{"compound": "electron-attachment-induced fragmentation of vapor-phase IrO2(OH)2 into IrO(OH)2⁻ and neutral O", "method": "PBE0-D3(BJ)//ωB97X-D3(BJ)", "remark": "not checked against measurements; a ground state's spin is unsure", "0 K thermochemical threshold energy [eV]": 1.53}
{"compound": "amorphous indium-zinc oxide (1:3 In:Zn)", "system": "In atom (with a share of the trapped electrons; neighbours O at 2.14, 2.19 and 2.20 Å; nearest metal Zn at 2.86 Å; 1.7 Å from the defect) at an O vacancy (charge 0; the missing O was bonded to 1 In and 3 Zn; nearest metals In at 1.7 Å, Zn at 1.8 Å, Zn at 1.9 Å, Zn at 2.3 Å and Zn at 3.4 Å)", "method": "HSE06 ΔSCF on r²SCAN geometries", "remark": "not checked against measurements; a learned potential made the glass", "EB(In 3d) − ⟨EB(In 3d, defect-free film)⟩ [eV]": -0.42}
{"compound": "amorphous SiO2 with 4.1 OH per nm²", "system": "C atom (in a molecule with no bond to the surface; bonded to H and 2 C) of intact adsorbed hexafluoroacetylacetone (enol), coverage 0.69 per nm²", "method": "HSE06 ΔSCF on r²SCAN+rVV10 geometries", "remark": "its lab check passed, but had no case like this; one small patch, and a learned potential made the glass; the surface is metastable, as it has a lower form", "C 1s binding energy (referenced to the vacuum level of the adsorbate-free surface, calibrated to one measured line) [eV]": 291.15}
{"compound": "bare Ru(0001)", "system": "reaction Ru(dmbd)(CO)3 → Ru(dmbd)(CO)2* + CO* (Ru(dmbd)(CO)3 = tricarbonyl(2,3-dimethylbutadiene)ruthenium) at a full inhibitor layer of (dimethylamino)trimethylsilane (bound by SiMe3(NMe2) → SiC5H14N* + ½ H2; 1.9 per nm²), less one molecule per cell,, 1.57 nm² cell", "method": "optB88-vdW//r²SCAN+rVV10", "remark": "not checked against measurements", "reaction energy before product desorption, relative to the separated reactants [eV]": -3.87}
{"compound": "gas-phase reaction Pb(OiPr)2 → Pb(OiPr) + OiPr", "method": "a collision-limit estimate on CCSD(T)//PBE0-D3(BJ)", "remark": "not checked against measurements", "log10 of the upper-bound first-order rate constant (s⁻¹) in the high-pressure limit at 200 °C": -12.3, "log10 of the upper-bound first-order rate constant (s⁻¹) in the high-pressure limit at 300 °C": -6.7, "log10 of the upper-bound first-order rate constant (s⁻¹) in the high-pressure limit at 400 °C": -2.8}
{"compound": "low-density a-InGaZnO4 (ρ = 5.53 g/cm³)", "system": "O atom (neighbours Zn at 1.87 Å (which has 3 O), Zn at 2.02 Å (4 O), In at 2.13 Å (6 O); 2.38 Å from the defect) with the most spin in its sphere at interstitial H (charge 0; as H on metal; nearest metals Zn at 1.7 Å, Zn at 1.8 Å, Ga at 2.6 Å, Ga at 3.3 Å and Zn at 3.3 Å)", "method": "r²SCAN", "remark": "a learned potential made the glass; this form is never the stable one in HSE06", "isotropic hyperfine interaction constant of the ¹⁷O nucleus [MHz]": -52.0, "principal ¹⁷O HFCC (smallest in magnitude) [MHz]": -3.0, "intermediate-magnitude principal value of the ¹⁷O hyperfine tensor [MHz]": -3.0, "principal ¹⁷O hyperfine coupling constant of largest magnitude [MHz]": -149}
{"compound": "Be-doped wurtzite GaN with 12.5% cation substitution and compensating N vacancies on 4.17% of N sites", "system": "fully relaxed Ga42Be6N46 supercell, one special quasi-random structure", "method": "r²SCAN", "remark": "not checked against measurements", "low-frequency dielectric constant for E ⊥ c, clamped cell": 9.33, "ε∥(0) for E ∥ c at fixed strain": 10.27}
{"compound": "OH/NH-terminated β-Si3N4(0001) with 6.0 OH nm⁻² and 6.0 NH nm⁻²", "system": "N atom (in C8H25HfN4; bonded to 2 C and Hf; one of 3 alike) of reacted Hf(NMe2)4 (turned into C8H25HfN4 (with H from the slab, on O)), adsorbate coverage of 0.67 per nm²", "method": "HSE06 ΔSCF on r²SCAN+rVV10 geometries", "remark": "its lab check passed, but had no case like this; the surface is metastable, as it has a lower form; other products may be lower", "N 1s binding energy (referenced to the vacuum level of the adsorbate-free surface, calibrated to one measured line) [eV]": 402.89, "N 1s core-level shift with respect to the substrate line [eV]": -0.01}